Computed values

r²SCAN+D3(BJ) predicts that ZrVI$_6$ [P$\bar{3}$1m, trigonal] (at 2 GPa) (remark: not the ground state) has a magnetization M of 0.38 μ_B/atom.

DFT-r2SCAN gives In$_2$AlN$_3$ [P3m1, trigonal] (remark: without LO-TO splitting) a highest optical phonon frequency at Γ of 756 1/cm.

MACE-MPA-0 (machine-learned potential) gives Ga$_2$Al$_3$P$_3$As$_2$ [R3m, rhombohedral] (+0.5% biaxial strain in the (0001) plane) a V/N of 22.0 A^3/atom.

rVV10 gives GaIBr [C2/m] a mean nearest-neighbour distance of I of 2.556 Å and a mean nearest-neighbour distance of Br of 2.546 Å.